Simulation summary

BaBr₃ (space group P2₁/m); r2SCAN+rVV10; colour CIELAB (L*) 68; colour CIELAB (a*) 0.00; colour CIELAB (b*) 3; colour CIELAB (C*) 3
Sc₆Ge₂SbSe₃ (space group C2/m); r2SCAN meta-GGA; colour CIELAB (L*) 69; colour CIELAB (a*) 3; colour CIELAB (b*) 2; colour CIELAB (C*) 3
ScPd6Al (space group P4/mmm); r2SCAN meta-GGA; colour CIELAB (L*) 82; colour CIELAB (a*) -3; colour CIELAB (b*) -3; colour CIELAB (C*) 4
La₂Ni₃GaSn₄ (space group P-4m2); r2SCAN meta-GGA; colour CIELAB (L*) 74; colour CIELAB (a*) 1; colour CIELAB (b*) 2; colour CIELAB (C*) 2